DFT results

SrCaTiRuO6 [Pmmm] was studied in SevenNet-l3i5 (machine-learned potential) (remark: doubtful: the cell and its end members may not have kept one structure), where its energy of mixing ΔE_mix (reference states: Sr2TiRuO6 and Ca2TiRuO6, both in space group P4/mmm) equals 0.202 meV per atom.